DFT results

We ran r2SCAN+rVV10 on a Cl atom (in C10H10ClHf; bonded to Hf, and to Hf of the surface) of the adsorbed product of the step O-H* + HfCp2Cl2 → O-Hf(C5H5)2Cl* + HCl on OH-terminated m-HfO2(-111) (terminal OH: 2.3 nm⁻², bridging OH: 2.3 nm⁻²) (coverage = 0.76/nm2) (remark: the product may have lower forms) and found that its Cl–Hf bond length is 2.50 Å, its Cl–Hf(surf) bond length is 2.77 Å and its perpendicular height above the outermost heavy atom of the adsorbate-free substrate is 1.1 Å.